With r2SCAN+rVV10, we obtain for tetragonal (P42/nmc) Hf0.5Zr0.5O2 with Mg on 3.12% of the cation sites and compensating vacancies on 1.56% of the O sites (clamped to the polar phase's (001) plane at 0% biaxial strain, in its own lowest orientation, one quasi-random Zr16Hf15MgO63 cell) (remark: this method missed its lab check) an energy relative to the polar o-phase (Pca2_1) film of 43.5 meV per formula unit.
With r2SCAN, we obtain for O-deficient, Sr-doped monoclinic HfO2 (P21/c), 3.12% of cation sites holding Sr and 1.56% of O sites empty for charge neutrality (clamped to the polar phase's (111) plane at +3% biaxial strain, in its own lowest orientation, one quasi-random Hf31SrO63 cell) (remark: not checked against measurements) an energy relative to the polar o-phase (Pca2_1) film of -47.4 meV per formula unit.
With r2SCAN, we obtain for antipolar orthorhombic (Pbca) ZrO2 with Gd on 6.25% of the cation sites and compensating vacancies on 1.56% of the O sites (clamped to the polar phase's (001) plane at +2% biaxial strain, in its own lowest orientation, one quasi-random Zr30Gd2O63 cell) (remark: not checked against measurements) an energy relative to the polar o-phase (Pca2_1) film of -11.6 meV per formula unit.
Calculations on ZrO2 + 6.25 at.% Ti (cation basis), orthorhombic Pbca, antipolar (clamped to the polar phase's (111) plane at +2% biaxial strain, in its own lowest orientation, one quasi-random Zr30Ti2O64 cell) with r2SCAN (remark: not checked against measurements) yield an energy relative to the polar o-phase (Pca2_1) film of 21.6 meV per formula unit.
With r2SCAN, we obtain for orthorhombic antipolar Hf0.5Zr0.5O2 (space group No. 61, Pbca) containing yttrium on 6.25% of its cation sites and charge-balancing oxygen vacancies on 1.56% of its O sites (clamped to the polar phase's (001) plane at +1% biaxial strain, in its own lowest orientation, one quasi-random Hf15Zr15Y2O63 cell) (remark: not checked against measurements) an energy relative to the polar o-phase (Pca2_1) film of -11.5 meV per formula unit.
With r2SCAN, we obtain for orthorhombic antipolar Hf0.5Zr0.5O2 (space group No. 61, Pbca) containing calcium on 3.12% of its cation sites and charge-balancing oxygen vacancies on 1.56% of its O sites (clamped to the polar phase's (111) plane at 0% biaxial strain, in its own lowest orientation, one quasi-random Zr16Hf15CaO63 cell) (remark: not checked against measurements) an energy relative to the polar o-phase (Pca2_1) film of -10.6 meV per formula unit.
Calculations on the noncentrosymmetric orthorhombic Pca2₁ polymorph of Hf0.5Zr0.5O2 (clamped to the polar phase's (111) plane at -3% biaxial strain, in its own lowest orientation, one quasi-random Hf16Zr16O64 cell) with PBEsol (remark: not checked against measurements) yield an energy relative to the polar o-phase (Pca2_1) film of -0.7 meV per formula unit.
Calculations on polar orthorhombic HfO2 (space group 29) with a cation-site Si fraction of 6.25% (clamped to the polar phase's (111) plane at +1% biaxial strain, in its own lowest orientation, one quasi-random Hf30Si2O64 cell) with LDA (remark: not checked against measurements) yield an energy relative to the polar o-phase (Pca2_1) film of 0.0 meV per formula unit.
Calculations on O-deficient, Sc-doped monoclinic ZrO2 (P21/c), 6.25% of cation sites holding Sc and 1.56% of O sites empty for charge neutrality (clamped to the polar phase's (001) plane at 0% biaxial strain, in its own lowest orientation, one quasi-random Zr30Sc2O63 cell) with LDA (remark: not checked against measurements) yield an energy relative to the polar o-phase (Pca2_1) film of -34.3 meV per formula unit.
Calculations on m-phase HfO2 with P21/c symmetry (clamped to the polar phase's (001) plane at +3% biaxial strain, in its own lowest orientation) with HSE06 on r2SCAN+rVV10 geometries (remark: not checked against measurements) yield an energy relative to the polar o-phase (Pca2_1) film of -127.8 meV per formula unit.
With r2SCAN, we obtain for ZrO2 + 6.25 at.% Ce (cation basis), orthorhombic Pbca, antipolar (clamped to the polar phase's (001) plane at -3% biaxial strain, in its own lowest orientation, one quasi-random Zr30Ce2O64 cell) (remark: not checked against measurements) an energy relative to the polar o-phase (Pca2_1) film of -76.0 meV per formula unit.
Calculations on gadolinium-doped tetragonal Hf0.5Zr0.5O2 (space group P42/nmc) with Gd on 6.25% of its cation sites and compensating vacancies on 1.56% of its O sites (clamped to the polar phase's (111) plane at +1% biaxial strain, in its own lowest orientation, one quasi-random Hf15Zr15Gd2O63 cell) with LDA (remark: the same calculation in r2SCAN+rVV10 missed its lab check; the tetragonal cell is distorted, and is tetragonal only on average) yield an energy relative to the polar o-phase (Pca2_1) film of 10.4 meV per formula unit.